DFT results

Crystal & Space group & System & Functional & Remark & Result \\
\hline
dissociative ionization of gas-phase CF$_3$CH$_2$CHF$_2$ by electron impact to give CHF$_2$CH$_2$CF$_2$⁺ + F + 2e⁻ & - & parent molecule: 1,1,1,3,3-pentafluoropropane & ωB97M-V//ωB97X-D3(BJ) & - & thermodynamic threshold energy at 0 K 13.31 eV \\
Mg$_2$Ir$_5$SiB$_2$ & P4/mbm, #127 & crystal structure from r2SCAN & LAK & - & a-axis ρ₀λ figure of merit in the constant-mean-free-path approximation 35.7 ×10⁻¹⁶ Ω m²; resistivity–mean free path product for transport along c, constant-λ approximation 16.7 ×10⁻¹⁶ Ω m²; ρ·λ (constant-MFP model, with ρ taken as 3/Tr σ) 25.9 ×10⁻¹⁶ Ω m² \\
a free-standing (100) film of 8 cation layers cut from cubic (fluorite, Fm-3m) CeO2 & - & bare & r²SCAN+rVV10 & not checked against measurements & mean cation–O bond length for 2-coordinate O at the surface 2.17 Å; mean Bader charge q$_B$ of μ_2-O at the surface -1.12 e; mean cation–O bond length for 4-coordinate O at the surface 2.37 Å; mean Bader charge q$_B$ of μ_4-O at the surface -1.22 e \\
reaction Al(dmap)I* → Al(dmap)* + I* on Al-terminated θ-CuAl2(001) & - & dmap: 1-dimethylamino-2-propoxide & optB88-vdW//rev-vdW-DF2 & this method puts whole depositions too far uphill & energy change of the surface reaction, each species adsorbed on its own 0.41 eV \\
clean silicon (001) 2×1 surface with one germanium atom just beneath the site & - & reaction Si2H6(g) → Si2H5* + H* (dissociative adsorption) at the two atoms of one dimer (bare Si and bare Si), in-plane supercell area 2.36 nm² & r²SCAN+rVV10 & this method missed its lab check on barriers & barrier height referenced to the adsorbed state 0.16 eV; apparent activation energy (TS relative to the separated reactants) -0.48 eV; reverse reaction barrier 2.09 eV; overall activation energy, largest rise from any state to a later one 0.16 eV \\
V3B4 & Immm & - & rev-vdW-DF2 & not checked against measurements & enthalpy of formation at 298 K (harmonic approximation) -0.830 eV/atom \\
amorphous InGaZnO4 & - & Zn atom (bonded to 4 O; 3.77 Å from the defect) at interstitial H (charge +1; as a hydroxyl; nearest metals Ga at 2.4 Å, In at 2.5 Å, In at 2.7 Å, In at 2.9 Å and In at 3.0 Å) & r2SCAN meta-GGA & not checked against measurements; a learned potential made the glass; without the cell's charged background, about 0.2 eV higher per unit of positive charge; with the core hole its sign may differ & Zn 1s XPS binding energy shift (initial-state approximation) referenced to the mean of all Zn sites in the defect-free film 0.71 eV; ΔE$_B$(Zn 1s, initial state) with respect to the same site in the defect-free cell 0.27 eV \\
isolated slab with 4 metal-atom layers built from bulk non-polar Pbcn ZrO$_2$ in the (001) orientation & - & bare slab, Miller indices for a 5.0 × 5.6 × 5.2 Å cell & r²SCAN+rVV10 & not checked against measurements; the Pbcn crystal isn't quite a minimum; the film left that phase as it relaxed, and what it became depends on the search & effective coordination number in cation layer 1 from the surface, averaged over both faces 4.9; effective coordination number in cation layer 2 from the surface, averaged over both faces 5.8 \\
the gas-phase reaction SiH3(OMe) → SiH4 + HCHO & - & - & CCSD(T)//PBE0-D3(BJ) & not checked against measurements & ΔH_298K for the reaction 167.0 kJ mol⁻¹ \\
gaseous SiEtCl2 & - & name: dichloro(ethyl)silicon & CCSD(T)//ωB97X-D3(BJ) & not checked against measurements & ionization energy without geometry relaxation 8.31 eV; IP_ad 7.15 eV; EA_vert 1.33 eV; vertical detachment energy of the anion 2.95 eV \\
NiAl & Pm-3m & Ge on Al's site & RPBE + defect scattering theory & not checked against measurements & specific residual resistivity (dilute limit) 0.690 μΩ cm per at.% \\
the gas-phase reaction Fe(dmae)3 → Fe(dmae)2 + dmae & - & dmae: 2-dimethylaminoethoxo & ωB97M(2)//PBE0-D3(BJ) & not checked against measurements; a ground state's spin is unsure & BDE at 298 K 264.5 kJ mol⁻¹ \\
electron-attachment-induced cleavage of vapor-phase IrF$_2$Cl$_2$ into neutral IrFCl$_2$ and the atomic fluorine anion & - & - & B2GP-PLYP-D3(BJ)//ωB97X-D3(BJ) & not checked against measurements & thermodynamic threshold energy at 0 K -0.04 eV \\
bare α-Al2O3(0001) & - & ligand transfer O* + CF4 → O-CF3* + F*, which hands F to a top Al atom (originally bonded to 3 O), 1.37 nm² cell & transition-state theory on HSE06-D3(BJ)//r²SCAN+rVV10 & not checked against measurements & common logarithm of the reaction frequency per free site in s⁻¹ at 150 °C, gas supplied at 1 Torr -17.2; common logarithm of the reaction frequency per free site in s⁻¹ at 250 °C, gas supplied at 1 Torr -13.5; common logarithm of the reaction frequency per free site in s⁻¹ at 350 °C, gas supplied at 1 Torr -10.9; common logarithm of the elementary-step rate constant in s⁻¹ at 150 °C, referenced to the adsorbed state -10.2; common logarithm of the elementary-step rate constant in s⁻¹ at 250 °C, referenced to the adsorbed state -5.9; common logarithm of the elementary-step rate constant in s⁻¹ at 350 °C, referenced to the adsorbed state -2.9 \\
ruthenium metal & P6$_3$/mmc, #194 & P diffusing interstitially, least favorable direction for diffusion, contained in the (001) plane & RPBE + harmonic transition-state theory on rescaled r²SCAN geometries and vibrations & not checked against measurements; the small cell strains the interstitial, raising its energy; the small cell strains the saddle, raising its energy; most of the impurity would be trapped at vacancies, so a measured diffusivity would be lower & log10 diffusivity (m²/s, T = 100 °C) -19.2; log10 diffusivity (m²/s, T = 400 °C) -13.4; log10 diffusivity (m²/s, T = 800 °C) -10.6; apparent activation energy of the diffusion coefficient at 400 °C 0.97 eV; log₁₀[D₀/(m² s⁻¹)] at 400 °C -6.1 \\
pristine (010) facet of Pnma NiSi (smallest lattice constant b) & - & surface Si atom (bonded to 4 Ni and Si, and to C of the adsorbate; 0.2 Å above the adsorbate-free surface's top heavy atom) beside intact adsorbed acetone, adsorbate coverage of 0.89 per nm² & r²SCAN ΔSCF on r²SCAN+rVV10 geometries & its lab check passed, but had no case like this; the thin slab distorts; the surface is metastable, as it has a lower form & Si 2p3/2 core-level binding energy relative to E$_F$ (calibrated against one experimental peak) 99.20 eV; ΔBE(Si 2p3/2) vs. the substrate peak -0.37 eV; Si 2p3/2 BE shift from the substrate line (initial-state part only) -0.43 eV; final-state contribution to the Si 2p3/2 core-level shift relative to the substrate peak 0.06 eV \\